Task: estimate the r2SCAN+SOC result for Cu substituting for Zn (3-fold site) in Y2Zn5Si (space group P21/m) (1 in 20).
Answer: DOS near E_F (about ±0.4 eV) 0.351 states/eV per atom

Q: What does r2SCAN+D3(BJ) give for a sheet of Zr2Se3Te (space group Cc) (1 layer)?
A: The energy of cleavage is 0.30 J m-2.

Task: estimate the PBEsol+DMFT result for Pt incorporated on the Ru sublattice in MgRuFeP₂ (space group I4̄m2) (1 out of 5).
Answer: largest lasting magnetic moment of any d shell in the paramagnetic regime 0.217 μB and max. instantaneous d moment 1.673 μB

Q: What does DFT (r2SCAN) give for SrTe₃ (space group P4̄2₁m)?
A: The Debye temperature (elastic) is 178.9 K.

Q: What does DFT (PBEsol) give for Ir₃Rh (0001) (space group P6₃/mmc) (slab thickness = 4.4 Å)?
A: The E_vac − E_F is 5.42 eV.

Q: What does DFT (r2SCAN) give for Ti₂N₂O (0 1 0) (space group Cmc2₁) (slab thickness = 9.0 Å)?
A: The surface energy is 1.47 J m-2.

Task: estimate the DFT (r2SCAN) result for Te incorporated on the S sublattice in Rb₂Zn₃S₄ (space group Ibam) (1 out of 16).
Answer: energy of substitution 1.05 eV

Q: What does HSE03 give for Zr₂NbBi (1 1 0) (space group P4/mmm) (slab thickness = 7.8 Å)?
A: The theoretical E_gap is 0.00 eV.

Q: What does EV93 give for a neutral Pt-on-Sn antisite (6-fold site) in Pt2AgSn4 (space group R-3m) (28-atom cell)?
A: The DOS near E_F (about ±0.4 eV) is 0.369 states/eV per atom.

Q: What does DFT (r2SCAN) give for SrTiN₂ (1 0 0) (space group P4/nmm) (slab thickness = 5.8 Å)?
A: The conduction band minimum below the vacuum level is 1.61 eV.

Task: estimate the AM05 result for Ni incorporated on the Pd sublattice in MgPt₅Pd₂ (space group C2/m) (1 out of 8).
Answer: DOS near E_F (about ±0.4 eV) 1.048 states/eV per atom

Q: What does HISS give for ScW (1 1 0) (space group P4/nmm) (slab thickness = 9.1 Å)?
A: The E_vac − E_F is 3.97 eV.

Task: estimate the DFT (r2SCAN) result for a slab model of the (110) surface of Sc₄RhGa₃ (around 9 angstroms thick, outermost gallium swapped out for indium).
Answer: E_vac − E_F 4.29 eV

Q: What does OFR2 give for Pd₃NiSb₈ (0001) (space group R3̄) (slab thickness = 7.4 Å) (remark: doubtful: it includes the strain energy of another functional's geometry)?
A: The surface energy is 1.05 J m-2.

Q: What does SCAN+rVV10 give for Sn incorporated on the Ta sublattice in Ba₂BiTaO₆ (space group R3̄) (1 out of 4) (remark: doubtful: it includes the strain energy of another functional's geometry)?
A: The energy of substitution is 5.99 eV.

Task: estimate the SevenNet-0 (machine-learned potential) result for CdSnP2 (space group P-4m2).
Answer: mean atomic volume 26.3 Å³/atom

Task: estimate the OFR2 result for ZrCoNiZn (space group F4̄3m) (remark: doubtful: it includes the strain energy of another functional's geometry).
Answer: formation energy per atom -0.31 eV/atom

Q: What does DFT-LDA give for In substituting for Ga in zinc-blende GaAs (space group F-43m) (1 in 27) (remark: doubtful: it includes the strain energy of another functional's geometry)?
A: The energy of substitution is 0.36 eV.

Q: What does HSEsol give for Ti₃PdNi₂ (1 0 1) (space group P4/mmm) (slab thickness = 10.8 Å)?
A: The DOS near E_F (about ±0.2 eV) is 0.589 states/eV per atom.

Q: What does DFT-LDA give for YAu₄Zn₃ (101̄0) (space group R3̄m) (slab thickness = 5.1 Å)?
A: The DOS near E_F (about ±0.2 eV) is 0.479 states/eV per atom.

Task: estimate the DFT (r2SCAN) result for SnAg (space group P6₃/mmc).
Answer: DOS near E_F (about ±0.4 eV) 0.370 states/eV per atom

Task: estimate the r2SCAN+rVV10+SOC result for HfPd₂Cu (1 1 0) (space group P4/mmm) (slab thickness = 4.7 Å) (remark: doubtful).
Answer: DOS near E_F (about ±0.2 eV) 0.435 states/eV per atom

Task: estimate the DFT (PBEsol) result for PbSnSTe (0 1 0) (space group Cm) (slab thickness = 10.7 Å).
Answer: ionization potential (IP) 4.42 eV

Task: estimate the DFT (PBEsol) result for TaW₃Mo (space group Fmm2).
Answer: DOS near E_F (about ±0.4 eV) 0.471 states/eV per atom, isotropic shear modulus μ (Hill approximation) 129.9 GPa, Hill-averaged Young's modulus 339.2 GPa, isotropic Poisson ratio (VRH) 0.305, aggregate compressional wave velocity V_P 5.183 km s⁻¹ and transverse sound velocity v_t of the polycrystalline aggregate 2.744 km s⁻¹